First-principles data

Within DFT-PBEsol, the band of the umbrella of SiH3 bonded to Si (one mode per cell) at the reacting site before the step Si2H5* → SiH* + SiH4(g) (at two bonded surface atoms (Si-Si2H5 and Si-H)) on otherwise H-terminated Si(110) (cell covering 1.3 square nanometres) (remark: not checked against measurements; rough, from few k-points) is found to have a sum of the two in-plane components of the infrared intensity per cell of 240 km/mol.
Within DFT-PBEsol, the band of the torsion of OH bonded to Si (one mode per cell) at the reacting site before the step O-H* + O-Hf(C5H5)(NMe2)2* → (O)2Hf(C5H5)(NMe2)* + HNMe2 (earlier: HfCp(NMe2)3 binds at O-H and loses NMe2 as HNMe2) on SiO<sub>2</sub> (amorphous, surface OH: 4.1 nm⁻²) (cell covering 1.5 square nanometres) (remark: not checked against measurements; one small patch, and a learned potential made the glass; rough, from few k-points) is found to have a sum of the two in-plane components of the infrared intensity per cell of 94 km/mol.